Computed values

Formula  System  Method  Largest spin moment on one atom [μB]
epsilon-FeSi  (001) slab, 4.4-Å-thick slab  r²SCAN  2.585